{"formula": "BiCa₂Sb₂", "sg": "Immm", "xc": "r2SCAN", "lowest optical phonon at the zone centre (negative if imaginary) [cm⁻¹]": 55.79}
{"formula": "CoPtO₂ delafossite", "xc": "optB88-vdW", "lowest optical phonon at the zone centre (negative if imaginary) [cm⁻¹]": 156.6}